We ran r²SCAN on lanthanum palladium zinc germanide (La$_{2}$PdZn$_{4}$Ge$_{3}$) (space group P-4m2) and found that its optical dielectric constant (real part, 633 nm) is 5.4 and its imaginary part of the relative permittivity at 633 nm is 25.
We ran r²SCAN on Nb2Fe3Zn (space group P63/mmc) and found that its optical dielectric constant (real part, 633 nm) is -3.1 and its imaginary part of the relative permittivity at 633 nm is 28.
We ran r²SCAN on hafnium platinum silicide (HfPtSi$_{2}$) (space group Cmcm) and found that its optical dielectric constant (real part, 633 nm) is 0.64 and its imaginary part of the relative permittivity at 633 nm is 24.
We ran r²SCAN on yttrium rhodium germanide (Y$_{4}$Rh$_{7}$Ge$_{6}$) (space group Im-3m) and found that its optical dielectric constant (real part, 633 nm) is 5.3 and its imaginary part of the relative permittivity at 633 nm is 28.
When intermetallic Cu$_{5}$ZnAl$_{2}$ (space group I4/mmm) is calculated with r²SCAN, the optical dielectric constant (real part, 633 nm) is -7.4 and the imaginary part of the relative permittivity at 633 nm is 7.0.
We ran r²SCAN on intermetallic Dy$_{4}$MgRh (space group F-43m) and found that its optical dielectric constant (real part, 633 nm) is -0.29 and its imaginary part of the relative permittivity at 633 nm is 19.
We ran r²SCAN+rVV10 on BaRhBiAs (space group P4/nmm) and found that its optical dielectric constant (real part, 633 nm) is -3.0 and its imaginary part of the relative permittivity at 633 nm is 9.1.
When intermetallic La$_{2}$Au$_{3}$Al (space group Pmm2) is calculated with r²SCAN, the optical dielectric constant (real part, 633 nm) is -6.6 and the imaginary part of the relative permittivity at 633 nm is 12.
We ran r²SCAN on intermetallic Hf$_{2}$Rh$_{3}$Pt$_{3}$ (space group Pmmm) and found that its optical dielectric constant (real part, 633 nm) is 9.4 and its imaginary part of the relative permittivity at 633 nm is 19.
When MgPd7As2Te2 (space group I4/mmm) is calculated with r²SCAN, the optical dielectric constant (real part, 633 nm) is -13 and the imaginary part of the relative permittivity at 633 nm is 22.
When La$_{5}$Ge$_{2}$C$_{2}$ (space group Pbam) is calculated with r²SCAN, the optical dielectric constant (real part, 633 nm) is 5.7 and the imaginary part of the relative permittivity at 633 nm is 20.
When intermetallic YMg$_{2}$Au (space group F-43m) is calculated with r²SCAN, the optical dielectric constant (real part, 633 nm) is -2.3 and the imaginary part of the relative permittivity at 633 nm is 9.1.
We ran r²SCAN on indium sulfide (In$_{5}$S$_{7}$) (space group C2/m) and found that its optical dielectric constant (real part, 633 nm) is 9.7 and its imaginary part of the relative permittivity at 633 nm is 2.3.
We ran r²SCAN on intermetallic MgTaCo$_{2}$ (space group Fm-3m) and found that its optical dielectric constant (real part, 633 nm) is 14 and its imaginary part of the relative permittivity at 633 nm is 24.
When intermetallic SrAuIn (space group Pnma) is calculated with r²SCAN, the optical dielectric constant (real part, 633 nm) is -1.1 and the imaginary part of the relative permittivity at 633 nm is 17.
We ran r²SCAN on intermetallic Au$_{3}$GaAl$_{2}$ (space group P2$_{1}$/m) and found that its optical dielectric constant (real part, 633 nm) is -4.2 and its imaginary part of the relative permittivity at 633 nm is 27.